## Pb2Sc9N6S2 (space group P-3m1)
PBEsol results
cell volume per atom: 14.5 Å^3/atom

## CaPdInPb (space group Cmc21), (010) slab
the study of adsorption in HSE06 (starting from r²SCAN's structures) results
adsorption energy E_ads of H at the HSE06 level: -0.04 eV
HSE06 adsorption energy of CO: -0.47 eV
difference in adsorption energy (H minus CO) at the HSE06 level: 0.42 eV

## RbPbLaF6 (space group Imm2)
r²SCAN+U results
cell volume per atom: 17.9 Å^3/atom

## RbTaW2Se6 (space group P63/mcm)
r²SCAN+rVV10 results
shear modulus: 24 GPa
E: 61 GPa